Calculated properties

r2SCAN+rVV10//rev-vdW-DF2 run on reaction Ru(Me-amd)2(CO)2* → Ru(CH3NC(CH3)NCH2)(Me-amd)(CO)2* + H* on Ru(10-15) precovered with 10.6 B per nm², 1.69 nm² cell, Me-amd: N,N'-dimethylacetamidinate (remark: the same calculation in rev-vdW-DF2 missed its lab check on clean surfaces' barriers; the barrier may be far too high, as the path may not begin at the reactant's lowest pose; the surface itself rearranges; the search may have missed a lower arrangement of the layer) finished: transition-state energy referenced to the vapor-phase reactant = -3.01 eV
ωB97M-V/C-PCM//B3LYP-D4 run on the aqueous cleavage of the Si-Si bond of SiF3-SiH3 (a cluster model of silicon) by NH2O⁻, 3 further explicit waters, etchant at 1 mol/L, associative path (remark: this method missed its lab check) finished: ΔG (separated reactants → TS4, Si–O bond forms, T = 25 °C) = -49.8 kJ/mol, relative Gibbs energy of intermediate 4 (adduct, 25 °C, separated reactants taken as zero) = -72.6 kJ/mol, Gibbs energy of the fifth transition state relative to the separated reactants (Si-Si breaks, 25 °C) = -45.3 kJ/mol, Gibbs energy of the fifth intermediate relative to the separated reactants (with the bond broken and a new group on the center, 25 °C) = -71.8 kJ/mol, ΔG(TS6) vs. separated reactants, H transfer, T = 25 °C = -69.1 kJ/mol, relative free energy of the product complex (PC) at 25 °C, with the sum of the isolated reactants set to zero = -185.6 kJ/mol
r2SCAN with half a core hole run on amorphous In-Ga oxide (In:Ga = 2:1), O atom (neighbours Ga at 1.91 Å (which has 6 O), In at 2.06 Å (5 O), In at 2.12 Å (6 O)), defect-free, quenched sample 5, 1 eV broadening, energy scale calibrated to ZnO's measured peak (remark: not checked against measurements; a learned potential made the glass) finished: O K-edge absorption intensity at the top of peak 1 of 4 (as a cross section) = 0.69 Mb, O K-edge XANES peak height (absolute cross section, 2nd of 4 peaks) = 0.85 Mb, O K-edge absorption cross section at the 3rd of 4 peaks = 0.96 Mb, σ_abs at the 4th of 4 O K-edge maxima = 0.87 Mb
r2SCAN+rVV10 run on (0001)-oriented α-Al2O3 with a bare surface, band of the Mo-O stretch of O bonded to two Al and Mo (mixed with the Al-O stretch of O bonded to two Al and Mo; one mode per cell) at the reacting site after the step MoCl5 → MoCl4* + Cl*, in-plane cell area of 1.4 nm² (remark: not checked against measurements; the product may have lower forms) finished: infrared band strength per cell for out-of-plane polarisation = 100 km/mol
CCSD(T)//ωB97X-D3(BJ) run on gas-phase dissociation GeCl2(OEt) → GeCl2 + OEt (remark: not checked against measurements; a structure keeps a stray imaginary mode) finished: bond dissociation energy (BDE) at 0 K = 1.77 eV
r2SCAN+rVV10//rev-vdW-DF2 run on reaction Zr(N(CH3)2)2* → Zr(CH3NCH2)(N(CH3)2)* + H* on Al-terminated D023-ZrAl3(110) (remark: this method puts whole depositions too far uphill) finished: reaction energy at infinite separation of the adsorbed species = 0.00 eV
r2SCAN+rVV10//rev-vdW-DF2 run on formation of MoP(PF3)2* and NH3* from Mo(NH3)P(PF3)2* on the Mo/N-terminated (001) facet of β-phase Mo2N (remark: this method puts whole depositions too far uphill; the program warned about an electronic state) finished: reaction energy at infinite separation of the adsorbed species = 0.31 eV
r2SCAN+rVV10 run on adsorbed iron cluster of 2 atoms on single-layer MoSe2, energetically best arrangement flat on the substrate (remark: the flat form isn't level) finished: min. d(Fe–Fe), intracluster = 2.22 angstrom, shortest adsorbate–Se(surface) distance = 2.31 angstrom, net Bader charge of the cluster = 0.62 e, net Hirshfeld spin moment of the cluster = 6.2 μB, adhesion energy relative to the free cluster frozen in its supported geometry (positive = bound) = 1.87 eV
rev-vdW-DF2//r2SCAN+rVV10 run on MoCl5 adsorbed on fluorinated rutile TiO2(110), with 5.2 terminal F and 5.2 bridging F per nm², coverage 0.87 per nm², intact (remark: not checked against measurements; the gap nearly closes, so it's sensitive to the cell and method; depends on the slab's thickness; the surface is metastable, as it has a lower form) finished: adsorption energy, negative when adsorption is favourable = -0.67 eV
r²SCAN run on a-InGaO (In:Ga = 1:1), O atom (bonded to 3 In; 2.76 Å from the defect) at interstitial H (charge -1; as a hydroxyl; nearest metals Ga at 2.3 Å, In at 2.6 Å, In at 2.7 Å, Ga at 2.7 Å and Ga at 2.7 Å) (remark: not checked against measurements; a learned potential made the glass; metals trap two of the electrons, and in HSE06 such forms are almost never as stable as charge +1; includes a lasting rearrangement of the glass; without the cell's charged background, about 0.2 eV higher per unit of positive charge; with the core hole its sign may differ) finished: initial-state ΔBE(O 1s) vs. the O mean in the defect-free film = -0.34 eV, initial-state O 1s core-level binding energy shift relative to the same atom in the defect-free structure = 0.06 eV
r2SCAN+rVV10 run on adsorbate-free Cu(111), reaction Et* + H* → C2H6 (ligand's removal by adsorbed hydrogen; following C2H6 → Et* + H*), A = 0.88 nm² per surface cell (remark: not checked against measurements) finished: Ea = 0.72 eV, reverse activation energy from the adsorbed products = 1.39 eV
RPBE//r2SCAN+rVV10 run on S-covered CoSi2(111), Si-Co-Si trilayer terminated (8.2 S per nm², starting from the bare surface), removal of one surface atom as SiS(g), surface area of 1.10 nm² per cell (remark: not checked against measurements; a rebuilt layer, which a real surface needn't reach; an upper bound) finished: E_rem, lowest value among the sites found, any ligands sourced from the surface = 2.57 eV
r²SCAN run on low-density amorphous InGaZnO4 (5.53 g/cm³), O atom (bonded to 1 In, 1 Ga and 2 Zn; 3.93 Å from the defect) at interstitial H (charge +1; as a hydroxyl; nearest metals In at 2.5 Å, In at 2.6 Å, Ga at 2.9 Å, In at 3.2 Å and In at 3.5 Å) (remark: such values missed their lab check; a learned potential made the glass) finished: NQCC C_Q for ¹⁷O = 2.57 MHz, quadrupolar asymmetry = 0.30
HSE06 on r2SCAN+rVV10 geometries run on La-doped polar orthorhombic HfO2 (Pca2₁) with La on 6.25% of cation sites and charge-compensating vacancies on 1.56% of O sites, coherent with the (111) plane of the polar phase at -1% biaxial strain, in its own most stable orientation, one SQS supercell (Hf30La2O63) (remark: not checked against measurements) finished: ΔE_HOMO relative to the polar Pca2_1 film, aligned at the anions = 0.00 eV, CBO with respect to the polar Pca21 film, aligned at the anions = 0.00 eV
binary-encounter-Bethe (BEB) theory on G0W0 levels//ωB97X-D3(BJ) run on gaseous GeOI, name: iodooxogermanium (remark: not checked against measurements) finished: σ_ion (total, electron impact, 70 eV) = 10.1 Å², σ_ion (total, electron impact, 100 eV) = 9.54 Å², σ_ion (total, electron impact, 200 eV) = 7.26 Å², σ_ion (total, electron impact, 500 eV) = 4.13 Å², σ_ion (total, electron impact, 1000 eV) = 2.47 Å²
PBEsol on rescaled r2SCAN geometries run on W in Im-3m, free-standing 1.12 nm thick (110) film, 5 atomic layers, with 7 H atoms/nm² adsorbed in an ordered layer on the top face (remark: not checked against measurements) finished: hydrogen adsorption energy ΔE_ads per adatom (referenced to ½ H2, negative if favorable, without zero-point correction) = -0.91 eV
DD-PBE0 on HSE06 geometries run on wurtzite AlN, vacancy–yttrium complex (V_Al–Y_Al), charge 0, spin 3/2, about Cs symmetry, nucleus: Al with 4 N at 1.87 to 1.89 Å, 1.89 Å from the atom with the most spin, mean of 2 alike finished: aluminum-27 nuclear quadrupole coupling eQV_zz/h = 4.08 MHz, integrated spin magnetization in the atom's Voronoi volume = 0.003 electrons
HSE06+D3(BJ) run on S vacancy with 2 H atoms added near the interface between amorphous HfO2 and monolayer WS2, 1.5 Å inside the WS2 monolayer, measured from interface 1 (remark: one site in one model; the passivant doesn't stay bonded at the defect; its depth differs with its charge; not checked against measurements) finished: passivation reaction energy (negative = exothermic) with H2 molecules as the reservoir, EF at mid-gap of monolayer WS2 = -1.96 eV
r2SCAN ΔSCF run on amorphous oxide with a metal composition of In:Ga:Zn = 5:1:6, O atom (neighbours Ga at 1.89 Å (which has 4 O), In at 2.16 Å (4 O), In at 2.30 Å (5 O), In at 2.39 Å (5 O); 2.77 Å from the defect) at interstitial H (charge -1; as H on metal; nearest metals Zn at 1.6 Å, In at 2.0 Å, In at 3.3 Å, In at 3.3 Å and Zn at 3.4 Å) (remark: not checked against measurements; a learned potential made the glass; usually not the lowest form at this charge; without the cell's charged background, about 0.2 eV higher per unit of positive charge) finished: EB(O 1s) − ⟨EB(O 1s, defect-free film)⟩ = 0.19 eV
RPBE//r2SCAN+rVV10 run on (100) LiF surface, reaction Li(CH3COO)* → Li vacancy + Li(CH3COO)(g) at a top Li atom (originally bonded to 5 F), surface area of 1.18 nm² per cell (remark: not checked against measurements) finished: desorption energy of the volatile etch product = 1.99 eV
HSE run on monoclinic HfO2 in P21/c, C on O's site next to Y on Hf's site, charge +2, spin 1/2, on the O site with 3 Hf at a mean 2.08 Å, about C1 symmetry, nucleus: Hf with 7 O at 2.09 to 2.20 Å, 2.92 Å from the atom with the most spin finished: integrated spin magnetization in the atom's Voronoi volume = 0.010 electrons, PAW-sphere s spin population of the atom = 0.001 electrons, atomic p spin population ρp (PAW sphere) = 0.001 electrons, atomic d spin population ρd (PAW sphere) = 0.008 electrons
HISS run on O at an interstitial site in a-Ga2O3, at a site where it rests at charge 0 as a peroxide ion, with O bonded to Ga at 1.93 Å, Ga at 1.95 Å, and O bonded to Ga at 1.93 Å, Fermi level at the conduction band minimum, against ½O2 (remark: a learned potential made the glass; not checked against measurements, and a related check on crystals missed; one site in one model; includes a lasting rearrangement of the glass) finished: ΔEf (charge -2) = -3.14 eV
LAK on r2SCAN geometries run on amorphous In-Ga-Zn oxide (In:Ga:Zn = 2:3:1), O atom (bonded to 2 In, 1 Ga and 1 Zn at 1.96 to 2.33 Å), defect-free, quenched sample 6 (remark: such values missed their lab check; a learned potential made the glass) finished: NQCC C_Q for ¹⁷O = -1.99 MHz
r²SCAN run on zinc-blende GaAs in F-43m, Cu on Ga's site next to S on As's site, in its lowest form at each charge finished: defect relaxation volume in charge state -1 at EF = E_VBM = -10.6 Å3, relaxation volume for q = -1, EF at the CBM = -28.3 Å3, gradient of formation energy against tensile biaxial strain, (001) plane, charge -1, p-type limit (EF at VBM) = 55 meV/%, minimum ∂E_form/∂ε over orientations, uniaxial tension along [110] with lateral relaxation, charge state -1, Fermi level at Ev = 26 meV/%, maximum strain derivative of the defect formation energy over orientations, uniaxial tension along [110], charge state -1, Fermi level at the VBM = 28 meV/%
PBEsol with a finer k-mesh on r2SCAN+rVV10 geometries run on short-circuited capacitor of orthorhombic Pca2_1 Hf0.5Zr0.5O2(001) with HfN(001) electrodes, 8 cation layers, ordered alloy, rock-salt HfN strained to match the film, abrupt interfaces, single domain, polarization referenced to cubic fluorite (remark: the same calculation in HSE06 missed its lab check; the film became distorted at an interface) finished: EC − EF at the interface that the polarisation points away from = 1.75 eV, n-type Schottky barrier with polarisation pointing towards the interface = 0.83 eV, hole injection barrier at the electrode from which the polarization points away = 2.28 eV, hole barrier height for polarization directed toward the interface = 3.19 eV
HISS run on Ga dangling bond (backed by two As and one O) with added O near the interface of Al2O3 on cation-terminated In0.5Ga0.5As(001), interface 1 (cation-terminated upper (001) face of In0.5Ga0.5As under Al2O3), 0.4 Å into In0.5Ga0.5As (remark: one site in one model; the site was built around H, so may be tight; a lower structure may be missing; the passivant also bonds to other atoms; not checked against measurements) finished: defect passivation energy with a reservoir of O2 molecules and a mid-gap Fermi level in In0.5Ga0.5As (negative for an exothermic reaction) = -2.09 eV, passivation reaction energy (negative if exothermic) from H2O, releasing H2 (Fermi level at mid-gap of In0.5Ga0.5As) = 0.67 eV
HSE run on Zr_ad on free-standing ML h-BN (remark: the electrons may not be bound; the conduction band edge is a weakly bound state; such values missed their lab check) finished: trap depth Ec − Et (0/-) = 0.15 eV
HSE run on ordered Hf0.5Zr0.5O2 in Cmmm, cobalt interstitial (Co_i) (remark: a lower state may be missing; this method missed its lab check on levels) finished: PL FWHM (300 K, hole capture, initial charge +1) = 0.67 eV
r2SCAN+rVV10 run on a-GeSe2, one CO2 molecule, static structure, most stable location in one simulation box, center-to-nearest-atom distance in undisturbed glass: 2.96 Å, shortest contact: O···Se 3.05 Å (remark: a learned potential made the glass) finished: net Bader charge on the molecule = -0.08 e, internuclear distance of the longest bond in the molecule = 1.170 angstrom, maximum atomic displacement of the glass = 0.24 angstrom, strain energy stored in the glass = 0.06 eV
rev-vdW-DF2 run on bare Si(100), with buckled dimers (p(2×2)), band of the umbrella of CH3 bonded to N (mixed with the antisymmetric deformation of CH3 bonded to N; 6 modes per cell) at the reacting site after the step HfCp(NMe2)3 → Hf(C5H5)(NMe2)2* + NMe2*, 1.2 nm² cell (remark: the product may have lower forms) finished: intensity-weighted band center in the harmonic approximation = 1375 cm^-1
r2SCAN on HSE06 geometries run on wurtzite GaN, zinc–cadmium complex (Zn_Ga–Cd_Ga), charge 0, spin 1, about C1 symmetry, nucleus: N with 2 Ga at 1.91 to 1.93 Å, 1 Zn at 2.02 Å and 1 Cd at 2.17 Å, with the most spin (remark: in a test radical the isotropic part was over 25% off the all-electron value) finished: ¹⁴N isotropic hyperfine coupling constant = 16.0 MHz, ¹⁴N anisotropic hyperfine constant b (A∥ = a + 2b) = 9.61 MHz
DD-r2SCAN + one-dimensional multiphonon theory with HSE06 coupling run on 4H-SiC, hydrogen–vacancy complex (H_i–V_Si), quasi-cubic Si site, spin moment 1 μB in charge state -2 and 0 μB in charge state -3 (remark: such values missed their lab check badly, and real capture can be far faster) finished: electron capture cross section by direct multiphonon emission at 300 K for the defect in charge state -2 = 9.1e-20 cm²